Computed values

transition-state theory on r²SCAN+rVV10 gives the etch step (*Ge)SiBr3 + HCl(g) → *GeH + SiBr3Cl(g) (HCl breaking the last Si-Ge back bond) on Ge(111), with one H on each top Ge atom (1.25 nm² cell) (remark: this method missed its lab check on barriers) a base-10 logarithm of the reaction rate in s⁻¹ per unoccupied site, starting from the gaseous reactant at 1 Torr and 25 °C of -27.8, a base-10 logarithm of the reaction rate in s⁻¹ per unoccupied site, starting from the gaseous reactant at 1 Torr and 250 °C of -14.7, a base-10 logarithm of the reaction rate in s⁻¹ per unoccupied site, starting from the gaseous reactant at 1 Torr and 600 °C of -7.6, a common logarithm of the rate coefficient in s⁻¹ for crossing the barrier from the adsorbed state at 25 °C of -22.6 and a common logarithm of the rate coefficient in s⁻¹ for crossing the barrier from the adsorbed state at 250 °C of -8.2.
transition-state theory on rev-vdW-DF2//r²SCAN+rVV10 gives the reaction Zn(CH3)2(g) → ZnCH3* + CH3* (dissociative adsorption) at two atoms of one trimer (bare As and bare As) on bare GaAs(111)B-(2×2) (1.66 nm² supercell) (remark: r2SCAN+rVV10 missed its lab check on barriers) a log₁₀ of the rate of crossing the barrier from the gas, per free site, in s⁻¹, at p = 1 Torr and T = 400 °C of -4.0, a log₁₀ of the rate of crossing the barrier from the gas, per free site, in s⁻¹, at p = 1 Torr and T = 550 °C of -3.0, a log₁₀ of the rate of crossing the barrier from the gas, per free site, in s⁻¹, at p = 1 Torr and T = 700 °C of -2.2, a log10 of the rate coefficient in s⁻¹ for crossing the barrier out of the adsorbed state at 400 °C of 5.7 and a log10 of the rate coefficient in s⁻¹ for crossing the barrier out of the adsorbed state at 550 °C of 6.9.
transition-state theory on rev-vdW-DF2//r²SCAN+rVV10 predicts that the reaction O-BCl2* + H2 → O-BHCl* + HCl (co-reactant's ligand exchange; following O-H* + BCl3 → O-BCl2* + HCl; the grafted B is bonded to one O of the surface) on (101)-oriented alpha-cristobalite SiO2 with a silanol number of 4.9 OH/nm2 (all single silanols) (cell area 1.63 nm²) (remark: r2SCAN+rVV10 missed its lab check on barriers) has a base-10 logarithm of the forward reaction rate (s⁻¹ per vacant site) for the gaseous reactant at 1 Torr and 100 °C of -17.3, a base-10 logarithm of the forward reaction rate (s⁻¹ per vacant site) for the gaseous reactant at 1 Torr and 200 °C of -12.8, a base-10 logarithm of the forward reaction rate (s⁻¹ per vacant site) for the gaseous reactant at 1 Torr and 300 °C of -9.9 and a base-10 logarithm of the forward reaction rate (s⁻¹ per vacant site) for the gaseous reactant at 1 Torr and 400 °C of -7.9.
transition-state theory on RPBE//r²SCAN+rVV10 predicts that the reaction H(g) + Cl* → HCl(g) (abstraction by a radical) at a surface Sn atom next to Ge on chlorine-terminated Ge(001)-2×1 surface (2.56 nm² supercell) (remark: r2SCAN+rVV10 missed its lab check on barriers) has a log₁₀ of the rate of crossing the barrier from the gas, per free site, in s⁻¹, at p = 1 Torr and T = 300 °C of 5.4 and a log₁₀ of the rate of crossing the barrier from the gas, per free site, in s⁻¹, at p = 1 Torr and T = 400 °C of 5.5.